Calculated properties

r²SCAN gives LaRh2Bi2 in P4/nmm a volume per atom of 24 A^3/atom.
HSE06 gives C<sub>17</sub>H<sub>17</sub>ClN<sub>2</sub>O in No. 2 a calculated E<sub>g</sub> (direct) of 3.72 eV and a calculated electronic band gap E<sub>g</sub> with SOC included of 3.66 eV.